DFT results

Q: What does vdW-DF-C09 give for a neutral vacancy on the selenium sublattice (next to 2 Mo and 1 Ta) in Ta₂WMoSe₈ (No. 25) (24-atom host supercell, chemical potentials taken from the elemental phases) (remark: doubtful: it includes the strain energy of another functional's geometry)?
A: The formation enthalpy is 3.0 eV.

Task: estimate the PBE result for ordered Cd₀.₅Zn₀.₅Se(112̄0) (No. 156) (film thickness 4.2 Å).
Answer: mean nearest-neighbour distance 2.455 angstrom, film thickness (nucleus to nucleus) 2.719 angstrom and minimum nearest-neighbour distance 2.403 angstrom

Q: What does PBE give for AgAl(112̄0) (No. 166) (film thickness 13.3 Å)?
A: The mean nearest-neighbour distance is 2.768 angstrom, the film thickness (nucleus to nucleus) is 11.80 angstrom and the minimum nearest-neighbour distance is 2.715 angstrom.

Q: What does mBJ give for niobium incorporated on the zirconium sublattice in monoclinic ZrO₂ (25% Nb-doped)?
A: The net μ_spin per cell is 1 Bohr magnetons and the largest on-site spin moment is 0.878 Bohr magnetons.